DFT results

Ca2Ir3As (R-3m) / r2SCAN+rVV10 / volume: 17.5 Å³/atom
MoW2N6 (C222) / optB88-vdW / volume: 21.0 Å³/atom
Mg4LaAg (P4/mmm) / DFT (r2SCAN) / volume: 23.6 Å³/atom
CaAl2Se4 (Cccm) / DFT (PBEsol) / volume: 24.4 Å³/atom
BaAuGa2Si (I4mm) / HSEsol / volume: 21.2 Å³/atom
Na5Ga2 (R-3m) / BEEF-vdW / volume: 27.2 Å³/atom
Pb4SSe2Te (P4/mmm) / DFT (r2SCAN) / volume: 30.2 Å³/atom
ordered Sn2.5Si0.5Pb2 (R3m) / DFT (r2SCAN) / volume: 36.2 Å³/atom